[GGA-PBEsol] OH-terminated amorphous SiO2 (4.1 OH nm⁻²), band of the Si-O stretch of OH bonded to Si (mixed with the motion of the slab's own bonds; one mode per cell) at the reacting site before the step O-H* + O-SiCl3* → (O)2SiCl2* + HCl (earlier: SiCl4 binds at O-H and loses Cl as HCl), A_cell = 1.5 nm² (remark: not checked against measurements; one small patch, and a learned potential made the glass): per-cell infrared absorption intensity for light polarized normal to the surface = 8.8 km/mol
[GGA-PBEsol] Al2Y [Fd-3m, no. 227], V_Al (remark: the same calculation in r2SCAN missed its lab check on diffusion in compounds): migration energy = 0.81 eV, Ea of diffusion including the defect formation energy, stoichiometric compound at 300 °C = 2.47 eV
[r2SCAN+rVV10//rev-vdW-DF2] cyclo[CH2CH2CH2CH2CH2CH]* on Mo(111) (remark: the same calculation in rev-vdW-DF2 missed its lab check): energy of formation from CH4(g) and H2(g) = 3.80 eV
[ωB97X-D3(BJ)] reactant complex for gas-phase abstraction from MoOCl3 by CH3 to give MoOCl2 and CH3Cl, triplet state: entropy minus the summed entropies of the isolated reactants, all at 1 bar and 298 K = -144.3 J/(mol K), r(Mo–C) for the extra bond linking the two reactants = 2.64 Å, Mo–C Mayer BO (additional inter-reactant bond) = 0.40, sum of Hirshfeld charges on the atoms of the first reactant = -0.15 e, net unpaired spin population on the atoms from the first reactant = 1.24
[HSE06 on r2SCAN geometries] amorphous oxide of In and Zn in the atomic ratio 1:5, O atom (bonded to 1 In and 3 Zn; 3.43 Å from the defect) at interstitial H (charge +1; as a hydroxyl; nearest metals Zn at 2.5 Å, Zn at 2.5 Å, Zn at 2.5 Å, Zn at 2.6 Å and Zn at 2.7 Å) (remark: such values missed their lab check; a learned potential made the glass; the sign means little, as η is near 1): ¹⁷O quadrupolar coupling constant C_Q = 0.96 MHz
[HSE06 ΔSCF] amorphous SiO2 with a monoclinic HfO2(001) overlayer, O atom (bonded to 1 Si at 1.59 Å and 1 Hf at 2.01 Å with an angle of 142°; 1.3 Å from the defect's centre; 0.4 Å into the amorphous SiO2 from the interface) at an O vacancy (charge +2; 0.2 Å into the monoclinic HfO2 from the interface) in a stack (remark: atoms' shifts narrowly missed their lab check; one small model of the interface; includes a wider rearrangement of the stack; atoms move off their sites; the defect has rebonded away from its first site; not converged with the cell's size; includes this model's interface dipole): shift in the oxygen 1s binding energy from its average in the interior of the monoclinic HfO2 in the structure without the defect = 0.88 eV
[r²SCAN] F_i in a-In-Ga-Zn-O (In:Ga:Zn = 2:3:1), fluoride site in the -1 state, F–cation distances 2.08 Å (Ga) and 2.12 Å (In), EF at the CB edge, ref. ½F2 (remark: a learned potential made the glass; not checked against measurements; one site in one model): defect formation energy, q = -1 = -3.47 eV
[B2GP-PLYP-D3(BJ)//ωB97X-D3(BJ)] the gas-phase dissociative electron attachment e⁻ + SiMe(OH)2 → Si(OH)2 + CH3⁻ (remark: not checked against measurements): thermochemical threshold at 0 K = 1.75 eV
[transition-state theory on HSE06-D3(BJ)//r2SCAN+rVV10] fluorine-passivated Si(100)-2×1 surface with one fluorine atom on each dimer atom, etch step (*Si)2(*SiF)SiF + HF(g) → (*Si)(*SiF)SiF2 + *SiH (HF breaking the Si-Si back bond; biaxially strained by +2%), 1.23 nm² slab model (remark: r2SCAN+rVV10 missed its lab check on barriers): log₁₀ of the barrier-crossing rate (s⁻¹ per free site) from the gas phase at 25 °C and 1 Torr = -18.0, log₁₀ of the barrier-crossing rate (s⁻¹ per free site) from the gas phase at 250 °C and 1 Torr = -9.0, log₁₀ of the barrier-crossing rate (s⁻¹ per free site) from the gas phase at 600 °C and 1 Torr = -4.1, log10 of the rate constant in s⁻¹ for reaction from the adsorbed state at 25 °C = -13.7, log10 of the rate constant in s⁻¹ for reaction from the adsorbed state at 250 °C = -2.6, log10 of the rate constant in s⁻¹ for reaction from the adsorbed state at 600 °C = 3.2
[r2SCAN+rVV10//rev-vdW-DF2] surface reaction SiI2_ads → SiI_ads + I_ads on CoSi(100), Co/Si termination (remark: the same calculation in rev-vdW-DF2 missed its lab check; the slab's lower magnetic state isn't used): forward activation barrier from the adsorbed reactant = 0.26 eV, Ea,app (from the gas-phase reactant) = -3.75 eV
[RPBE on r2SCAN+rVV10 geometries] one Sb atom on free-standing monolayer 1H-MoS2 with Nb in place of one Mo (remark: the same calculation in r2SCAN+rVV10 missed its lab check): E_bind at the most favourable binding site, free-atom reference, positive when bound = 0.85 eV, energy of the transition state for crossing the sheet, with the free atom as zero = 6.00 eV, energy relative to an adatom on the pristine sheet at its deepest site = -1.05 eV, energy at the top of the pass-through path measured from the adatom state on the pristine monolayer = 5.80 eV
[r2SCAN with semicore states] amorphous InGaZnO4 quenched at 270 K/ps, O atom (bonded to 3 In and 1 Zn at 2.07 to 2.24 Å), pristine, quenched model 6 (remark: such values missed their lab check; a learned potential made the glass): ¹⁷O quadrupolar coupling constant C_Q = -3.18 MHz
[harmonic transition-state theory on RPBE//rev-vdW-DF2] elementary step SiH3CH3* → SiH2CH3* + H* on the Si termination of tetragonal MoSi2(112) at 14.5 nm⁻² F precoverage, lateral cell area: 1.24 nm² (remark: the surface itself rearranges; the layer has a lower arrangement that the search missed; the layer rearranges into a higher form than its reference, and a lower one may exist; may include a further rebuilding of the surface; the reactant is unbound in this method, so this means little): lg(k_fwd/s⁻¹) at 200 °C = -3.9, lg(k_fwd/s⁻¹) at 300 °C = -1.3, lg(k_fwd/s⁻¹) at 400 °C = 0.5
[LAK ΔSCF on r2SCAN geometries] amorphous Al2O3 layer between (001)-oriented TiN electrodes with an additional 5.2 oxygen atoms per square nanometre, O atom (bonded to 1 H at 1.00 Å and 3 Al at 1.91 to 2.09 Å; bonded to the added H; 3.5 Å into the amorphous Al2O3 from the electrode's outer plane) at interstitial H (2.5 Å into the amorphous Al2O3 from the electrode's outer plane) in a stack (remark: atoms' shifts narrowly missed their lab check; one small model of the interface; the stack has a lower, rebuilt form; the oxide's binding energies are probably too high): O 1s XPS peak position in binding energy (EF = 0, calibrated to one measured peak) = 531.95 eV
[rev-vdW-DF2//r2SCAN+rVV10] clean W(110), tetraisopropoxohafnium adsorbed on a full inhibitor layer of acetylacetone (enol) (bound by Hacac → C5H7O2* + ½ H2; 2.7 per nm²), less one molecule per cell,, slab cell with a surface area of 1.48 nm² (remark: not checked against measurements): non-dissociative adsorption energy (negative if bound) = -0.94 eV
[HSE06 on r2SCAN geometries] amorphous In-Zn oxide (In:Zn = 1:1), O atom (bonded to 2 In and 2 Zn; 2.80 Å from the defect) at an O vacancy (charge 0; the missing O was bonded to 1 In and 3 Zn; nearest metals Zn at 1.4 Å, Zn at 1.8 Å, Zn at 1.9 Å, In at 2.3 Å and Zn at 3.0 Å) (remark: such values missed their lab check; a learned potential made the glass): ¹⁷O quadrupolar coupling constant C_Q = 2.71 MHz
[LDA] an antiparallel bilayer of SnSe2 midway between AbC AcB and AbC BaC stacking, sites lettered from the bottom, anions in capitals, in an applied vertical field D/ε0, positive upward, atoms held fixed (remark: not checked against measurements): E_tot − E_tot(AbC AcB stacking) at displacement field D/ε0 = 2 V/nm = 32.34 meV per unit cell
[harmonic transition-state theory on optB88-vdW//rev-vdW-DF2] the reaction HCl* → Cl* + H* on Si-terminated C54-TiSi2(111) precovered with 10.3 Cl per nm², 1.36 nm² cell (remark: the same calculation in rev-vdW-DF2 missed its lab check on clean surfaces' barriers; the layer has a lower arrangement that the search missed; the surface itself rearranges; counts from the reactant's rearranged layer; may include a further rebuilding of the surface; the saddle is mainly another motion than the bond's breaking): common logarithm of the reaction probability per surface collision from the gas phase at 300 °C, layer blocking not included = -6.6
[r2SCAN+rVV10 on rescaled rev-vdW-DF2 geometries] atomic silicon adsorbed on the Al–Sc-terminated (111) surface of Al3Sc, silicon coverage of 1.1 nm⁻², most stable position (remark: the same calculation in rev-vdW-DF2 missed its lab check on pure metals): adsorption energy (Si taken from solid Si, negative if exothermic) = -0.41 eV
[B2GP-PLYP-D3(BJ)//ωB97X-D3(BJ)] gaseous Sb(SiH3), name: (silyl)antimony (remark: the singlet is spin-contaminated, so the true gap is probably about twice this): singlet energy relative to the triplet (without ZPE) = 0.30 eV
[PBEsol ΔSCF on r2SCAN+rVV10 geometries] clean α-Al2O3(0001) surface, F atom (bonded to W, and to Al of the surface; F-W 2.22 Å, F-surface Al 1.75 Å) of intact adsorbed WF6, adsorbed at a surface density of 0.73 × 10¹⁴ per cm² (remark: not checked against measurements; partly dissociated, with a bond stretched by over 18%; at best metastable, as a reacted form is lower; a bond of the surface opens): F 1s XPS chemical shift referenced to the F atom bonded to W in the free WF6 molecule = -2.11 eV
[scalar-relativistic r2SCAN] pair of neutral Xe atoms in vacuum, different orbitals for different spins, lowest state found: 2M_S at R = 4 Å = 0.00
[GGA-PBEsol] enargite-type Cu3SbS4, DFT structure at the r2SCAN level, a axis longest and c shortest (remark: its Fermi surface is small, so slight doping could change this greatly; it has a gap, or nearly one, in some functional, so may be no metal): G/A (ballistic) across (111) = 0.0295 ×10¹⁵ S/m²
[BEEF-vdW on rescaled rev-vdW-DF2 geometries] inward diffusion of N at the Rh(111) surface, the most weakly bound atom of an adsorbed layer of 10.6 N atoms/nm² (6 per cell), with the others left on the surface, from its most stable site up to 2.15 Å deep to that 2.15 to 4.3 Å deep (remark: not checked against measurements): ZPE-uncorrected overall barrier = 1.31 eV